Calculated properties

When the reaction SiH3N(CH3)2* → N(CH3)2* + SiH3* on Si-terminated C54-TiSi2(111) precovered with 13.2 F per nm² (surface cell area 1.36 nm²) is calculated with RPBE//rev-vdW-DF2 (remark: the layer has a lower arrangement that the search missed; the barrier may be too high, as the path starts above the reactants' lowest state; the surface itself rearranges; counts from the reactant's rearranged layer; the top may be too high, as its layer is in a higher form than the reactant's; the search may have missed a lower arrangement of the layer; may include a further rebuilding of the surface; the layer is metastable; the clean surface's value is doubtful; it binds differently on the clean surface), the TS energy shift, covered minus clean surface, gas-referenced is 1.40 eV.
We ran HSE06 on the Li_Al–Sc_Al pair in aluminum nitride AlN (charge 0, spin 1, about Cs symmetry, nucleus: N with 4 Al at 1.88 to 1.90 Å, 2.92 Å from the atom with the most spin, mean of 2 alike) and found that its nitrogen-14 hyperfine interaction tensor eigenvalue closest to zero is 0.19 MHz, its nitrogen-14 hyperfine interaction tensor eigenvalue with the middle absolute value is 0.20 MHz, its largest-magnitude principal value of the ¹⁴N hyperfine tensor is 3.63 MHz and its core spin-polarisation contribution to the ¹⁴N Fermi contact term is -1.05 MHz.
When an O vacancy with 2 La in place of 2 Hf beside it near the interface of orthorhombic HfO2(100) on amorphous SiO2 (depth into orthorhombic HfO2 from interface 1: 0.7 Å) is calculated with HISS (remark: one site in one model; includes a wider rearrangement of the stack; the same calculation in HSE06 missed its lab check), the E(0/-2) − Ev, orthorhombic HfO2 is 6.23 eV.
We ran ωB97X-D3(BJ) on the oxidative addition Pt(CH3)2(CO)(g) + N2H4(g) → Pt(CH3)2(NH2)2(CO)(g) and found that its interatomic distance across the former N–N bond in the product is 2.70 Å, its MBO(N···N) in the product, broken bond is 0.00, its Pt-N distance of the shorter new bond in the product is 1.98 Å, its shorter new Pt-N bond in the product, Mayer bond order is 0.90, its Pt-N distance of the longer new bond in the product is 1.99 Å and its platinum–nitrogen Mayer bond order, longer new bond in the product is 0.82.
When a lone Pb atom adsorbed on H-covered Si(100)-2×1 (two H per dimer, one on each Si atom) is calculated with transition-state theory on PBEsol (remark: the same calculation in r2SCAN+rVV10 missed its lab check on barriers; assumes that the spin changes freely along the path; the prefactor is assumed, and may be tenfold off), the jump rate per path along the easiest diffusion direction at 25 °C is 9e-11 s⁻¹, the jump rate per path along the easiest diffusion direction at 100 °C is 4.4e-06 s⁻¹, the jump rate per path along the easiest diffusion direction at 250 °C is 1.1 s⁻¹ and the jump rate per path along the easiest diffusion direction at 400 °C is 1100 s⁻¹.
We ran r²SCAN+rVV10 on the etch step CF3I(g) → CF3 (on 1 O and 1 Zr) + I (on 2 Zr), with the surface's O-Zr formed (CF3I breaking its C-I bond) on bare monoclinic ZrO2(001) (1.07 nm² cell) (remark: the surface is metastable, as it has a lower form) and found that its ZPE(TS) − ZPE(adsorbed state) is -0.03 eV, its zero-point energy correction to the transition-state energy, relative to the separated reactants is -0.01 eV, its ΔZPE of adsorption before reaction is 0.02 eV and its reaction ZPE change, ΔZPE_rxn (product minus separated reactants) is 0.05 eV.
When polar orthorhombic (Pca21) HfO2 with Mg on 3.12% of the cation sites and Nb on 6.25% of the cation sites (unstressed, one Hf29Nb2MgO64 SQS, uniform polarization inversion, SA-type oxygen displacement across the cation planes, Pbcm structure on the path) is calculated with PBEsol (remark: not checked against measurements), the energy barrier for polarization reversal is 160.3 meV per formula unit, the relative energy of the reversed state (initial state = 0, dopants not redistributed) is -1.6 meV per formula unit and the switched charge density along c divided by two (Ps) is 68.2 μC cm⁻².
We ran PBEsol on the band of the Si-O stretch of O bonded to Ga and Si (mixed with the Ga-O stretch of O bonded to Ga and Si; one mode per cell) at the reacting site before the step O-SiH2(NHtBu)* + H2O → O-SiH2(OH)* + tBuNH2 (earlier: SiH2(NHtBu)2 binds at O-H and loses NHtBu as tBuNH2) on a-InGaZnO4 terminated by OH at an areal density of 6.9 nm⁻² (cell area 1.2 nm²) (remark: one small patch, and a learned potential made the glass) and found that its average length of the stretching bonds is 1.632 Å.
We ran harmonic transition-state theory on r²SCAN+rVV10//rev-vdW-DF2 on the bond-breaking step CH3OH* → CH3O* + hydrogen adatom on ruthenium (0001) with a preadsorbed CO density of 5.9 nm⁻² (surface cell area 1.02 nm²) (remark: the same calculation in rev-vdW-DF2 missed its lab check on clean surfaces' barriers; any barrier to entering the layer is left out) and found that its log10(sr) at 300 °C, with sr the reactive sticking coefficient without blocking by the layer is -1.1.
We ran HSE06 + transition-state theory with a kT/h prefactor on a Si dangling bond (backed by three Si) near the interface of HfO2 on Si(001) (0.7 Å into the Si from interface 2, the lower (001) face of Si against HfO2, total charge 0, reaction: Si• + HF → Si-F + H) (remark: one path at one site in one model; the released atom ends up bonded, not free; more than one step, with one saddle converged; a carrier stays in the bands, so the reacting atoms have another charge; not checked against measurements) and found that its zero-point-corrected log10 of the reverse reaction rate in s⁻¹ at 125 °C is 0.0 and its zero-point-corrected log10 of the reverse reaction rate in s⁻¹ at 400 °C is 5.5.
When the gas-phase dissociation SiEt(NMe2)2⁺ → SiEt(NMe2) + NMe2⁺ (rearranged) is calculated with ωB97M-V//ωB97X-D3(BJ) (remark: not checked against measurements), the fragmentation energy at 0 K is 2.91 eV.
We ran PBEsol on HSE06 geometries on Re on Mg's site in MgO (Fm-3m) (charge +2, spin 3/2, about Oh symmetry, nucleus: O with 1 Re at 2.04 Å and 5 Mg at 2.15 to 2.22 Å, 2.04 Å from the atom with the most spin, mean of 6 alike) and found that its ¹⁷O isotropic hyperfine coupling constant is -0.58 MHz, its anisotropic ¹⁷O hyperfine coupling constant b (A∥ = a + 2b) is 3.27 MHz, its quadrupolar coupling constant χ of oxygen-17 is -2.86 MHz and its net unpaired spin inside the atomic Voronoi polyhedron is 0.134 electrons.
We ran HSE06 on N on O's site next to interstitial Cu in α-Al2O3 (R-3c) (charge +2, spin 1, about C1 symmetry, nucleus: O with 1 Cu at 1.93 Å and 4 Al at 1.93 to 2.09 Å, 1.93 Å from the atom with the most spin, mean of 2 alike) (remark: the sign means little, as η is near 1) and found that its quadrupolar coupling constant χ of oxygen-17 is -2.84 MHz and its quadrupole asymmetry parameter is 0.99.
When an Ir_Ti center in tetragonal SrTiO3 (N↑ − N↓ equivalent to 3 μB at q = +2 and 2 μB at q = +1) is calculated with HSE06 (remark: depends on the cell's size; may include a distortion of the host itself; such energies were too low in their lab check), the Eem for electron capture at q = +2 (vertical, if radiative) is 1.18 eV, the vertical optical ionization energy, electron to the conduction band, initial charge state +1 is 2.94 eV, the vertical emission energy for radiative capture of a hole by the defect in charge state +1 is 0.42 eV and the vertical optical ionization energy, hole to the valence band, initial charge state +2 is 2.17 eV.
When the band of the bend of SiH bonded to three Mo (the higher in wavenumber of 2 such; one mode per cell) at the reacting site before the step SiH3* → SiH2* + H* (earlier: SiH4 dissociates at its bond to H) on bare Mo(110) (1.1 nm² cell) is calculated with PBEsol (remark: not checked against measurements), the IIR per cell (E ⊥ surface) is 0.0 km/mol.
We ran HSE06-D3(BJ)//r²SCAN+rVV10 on the reaction O-H* + InMe3 → O-InMe2* + CH4 (first ligand exchange) on HfO2 (amorphous, OH coverage 6.7 nm⁻²) (1.19 nm² supercell) (remark: not checked against measurements; one patch of a glass that a learned potential made) and found that its reactant Ead (negative for exothermic adsorption) is -1.26 eV, its energy of reaction ΔEr (reactants and products both separated) is -2.10 eV, its reaction energy ΔE at the best site sampled, with reactants and products at infinite separation is -2.14 eV, its ΔE (separated reactants → adsorbed products, before desorption) is -2.32 eV and its ΔE for desorption of the volatile product is 0.22 eV.